Calculated properties

[rev-vdW-DF2] the reaction AlH3(N(CH3)3)* → AlH2(N(CH3)3)* + H* on Al/Rh-terminated RhAl(110) precovered with 11.9 F per nm², 1.01 nm² cell (remark: the layer has a lower arrangement that the search missed; the saddle has no imaginary mode on a rigid slab; the surface itself rearranges; counts from the reactant's rearranged layer; may include a further rebuilding of the surface; the saddle is mainly another motion than the bond's breaking): transition-state Al–H bond length for the bond being broken = 2.14 Å, net QTAIM charge on the adsorbate in the transition state = 1.04 e, ZPE correction to Ea,fwd = -0.01 eV
[rev-vdW-DF2] AlH3I* + Cu* ⟶ AlH2I* + CuH* on the mixed Al-Cu termination of the η2 phase of CuAl, (001) with axes b < c < a (remark: the saddle is only one stage's, and another may be higher; DFT didn't follow the whole path): transition-state Al–H bond length for the bond being broken = 3.05 Å, d(H–Cu) at the transition state for the incipient bond = 1.63 Å, abs(ν_imag) at the TS, rigid slab = 365 cm^-1, net QTAIM charge on the adsorbate in the transition state = -1.31 e, ZPE correction to Ea,fwd = -0.09 eV